{"compound": "hydroxylated (111) surface of bixbyite-type In2O3 with a bridging OH coverage of 3.4 nm⁻²", "system": "In atom (in C2H6InO; bonded to O and C, and to 2 O of the surface) of the adsorbed product of the step O-InMe2* + H2O2 → O-InMe(OMe)* + H2O (earlier: InMe3 binds at O-H and loses Me as CH4), coverage = 0.56/nm2", "method": "PBEsol ΔSCF on r²SCAN+rVV10 geometries", "remark": "not checked against measurements; the product may have lower forms", "ΔBE(In 3d5/2) vs. In bonded to 3 C in InMe3(g) [eV]": -1.32}